Sc2AgAl3 in Fmmm / r2SCAN / energy of formation: -0.45 eV/atom
orthorhombic intermetallic Hf2ZrPd3 in Cmmm / r2SCAN / energy of formation: -0.60 eV/atom
tetragonal strontium tin nitride (Sr12Sn4N3) in P4/mmm / r2SCAN / energy of formation: -0.75 eV/atom
orthorhombic intermetallic MnPd5Pt2 in Pbam / r2SCAN / energy of formation: -0.23 eV/atom